formula, space group, theory, elastic Debye temperature [K]
Ga₂AlP₂Sb, No. 8, PET-OMAD-S (machine-learned potential), 352.2
PbIn₂BaCl₆, No. 146, DFT-PBEsol, 97.92
GaSiO₃, No. 162, BEEF-vdW, 621.6
SnNa₂K₂O₄, No. 12, DFT-PBEsol, 379.6